{"formula": "FeIn₂TeO₈", "sg": "Cmmm", "xc": "r2SCAN+U", "states at the Fermi level [per eV per atom]": 0.11}
{"formula": "GaSi2Te6", "sg": "C2/c", "xc": "r2SCAN+rVV10", "states at the Fermi level [per eV per atom]": 0.44}
{"formula": "ZrAuIn2", "sg": "P4/mmm", "xc": "r2SCAN meta-GGA", "states at the Fermi level [per eV per atom]": 0.39}
{"formula": "palladium platinum germanide (Pd₃PtGe₂)", "sg": "Ibam", "xc": "r2SCAN meta-GGA", "states at the Fermi level [per eV per atom]": 0.18}